Task: estimate the rev-vdW-DF2 result for the band of the Mo-O stretch of O bonded to Mo (one mode per cell) at the reacting site after the step MoO2Cl2 → MoO2Cl* + Cl* on bare β-Ga2O3(010) (1.4 nm² cell) (remark: such values missed their lab check in r2SCAN+rVV10; other bonds also changed, which the equation doesn't show; the product may have lower forms).
Answer: ν̃_harm 1003 cm-1

Q: What does rev-vdW-DF2 give for the band of the bend of OH bonded to Si (mixed with the Si-O stretch of OH bonded to Si; motion of the slab's own bonds; the higher in wavenumber of 2 such; one mode per cell) at the reacting site before the step O-MoOCl3* + H → O-MoOCl2* + HCl (earlier: MoOCl4 binds at O-H and loses Cl as HCl) on α-cristobalite SiO₂(101) surface with 4.9 single silanol groups per nm² (1.6 nm² per periodic cell) (remark: such values missed their lab check in r2SCAN+rVV10)?
A: The ν̃_harm is 965 cm-1.

Q: What does rev-vdW-DF2 give for the band of the bend of SH bonded to Hf and Zn (the 3rd highest in wavenumber of 4 such; one mode per cell) at the reacting site after the step S-H* + HfCl4 → S-HfCl3* + HCl on zinc-blende ZnS(110), with one H2S for each top Zn, a third of them split into SH and H (1.2 nm² cell) (remark: the product may have lower forms)?
A: The ν̃_harm is 416 cm-1.

Q: What does HSE06 hybrid DFT give for a B–Si defect pair (B_Ge–Si_Ge) in Ge (at the measured lattice, charge -1, C3v symmetry, local vibrational mode: the highest of 4, mainly a stretch of Si-B)?
A: The harmonic vibrational frequency (64-site supercell, single k-point) is 607 cm-1.

Q: What does RPBE at r2SCAN's lattice give for a Be–H defect pair (Be_B–Hᵢ) in cubic BN (charge 0, Cs symmetry, local vibrational mode: the 2nd highest of 2, a bend or wag of H across its bond to N)?
A: The ν_harm is 1791 cm-1.

Task: estimate the GGA-PBEsol result for the band of the rock of SiH2 bonded to C and Si (mixed with the motion of the slab's own bonds; one mode per cell) at the reacting site after the step SiH3CH3(g) → SiH2CH3* + H* (at the two atoms of one dimer (bare Si and bare Si)) on clean Si₀.₂₅Ge₀.₇₅(001) (2 × 1) (2.5 nm² per periodic cell) (remark: the product may have lower forms).
Answer: ν̃_harm 427 cm-1

Q: What does GGA-PBEsol give for the band of the bend of CH bonded to two C and Ru (the 5th highest in wavenumber of 6 such; 2 modes per cell) at the reacting site after the step RuCp2 → Ru(C5H5)* + C5H5* on pristine Mo(110) (1.1 nm² per periodic cell) (remark: such values missed their lab check in r2SCAN+rVV10; the product may have lower forms)?
A: The harmonic freq. (intensity-weighted avg.) is 855 cm-1.

Q: What does r2SCAN+rVV10 give for the band of the Mo-Cl stretch of Cl bonded to Mo (the lower in wavenumber of 2 such; one mode per cell) at the reacting site after the step O-MoCl4* + H2O → O-MoCl3(OH)* + HCl (earlier: MoCl5 binds at O-H and loses Cl as HCl) on hydroxylated (0001) surface of α-Al₂O₃ at a bridging OH coverage of 15.3 nm⁻² (1.4 nm² per periodic cell) (remark: such values missed their lab check in r2SCAN+rVV10; the product may have lower forms; less sure, as it couples to atoms that were held)?
A: The ν̃_harm is 308 cm-1 and the harmonic frequency with H replaced by D is 307 cm-1.

Task: estimate the RPBE at r2SCAN's lattice result for Hf on Ge's site next to P on Ge's site in α-quartz GeO2 in P3121 (charge +1, C1 symmetry, local vibrational mode: the highest of 9, mainly a stretch of O-P) (remark: its lab check passed, but had no case like this).
Answer: ν_harm 1078 cm-1

Q: What does r2SCAN+rVV10 give for the band of the C-C stretch of CH2 bonded to C and Si (mixed with the rock of CH3 bonded to C; the higher in wavenumber of 2 such; one mode per cell) at the reacting site after the step N-H* + Si(nPr)Cl3 → N-Si(nPr)Cl2* + HCl on β-Si₃N₄(0001) with 6.0 NH₂/nm² and 6.0 NH/nm² (1.5 nm² per periodic cell) (remark: such values missed their lab check in r2SCAN+rVV10; the product may have lower forms)?
A: The ν̃_harm is 1085 cm-1.

Task: estimate the r2SCAN+rVV10 result for the band of the O-H stretch of hydrogen-bonded OH bonded to two Zn (one mode per cell) at the reacting site after the step O-H* + AlMe3 → O-AlMe2* + CH4 on InGaZnO₄ (amorphous, surface OH: 6.9 nm⁻²) (1.2 nm² per periodic cell) (remark: such values missed their lab check in r2SCAN+rVV10; one small patch, and a learned potential made the glass; the product may have lower forms).
Answer: ν̃_harm 3583 cm-1 and harmonic frequency with H replaced by D 2609 cm-1

Q: What does rev-vdW-DF2 give for the band of the bend of NH bonded to three Al (the higher in wavenumber of 2 such; one mode per cell) at the reacting site before the step O-H* + MoO2Cl2 → O-MoO2Cl* + HCl on AlN(101̄0) surface with each top-layer Al capped by one OH and each top-layer N by one H (0.9 nm² per periodic cell)?
A: The ν̃_harm is 995 cm-1.